Simulation summary

[HSE06 on r²SCAN geometries] Ni_i in CDO (SiCOH), CH3/Si = 2/3, q = +1, mean over supercells (remark: not checked against measurements; the glass is a bond-switching model): activation barrier for moving 10 Å from the ground-state site = 0.81 eV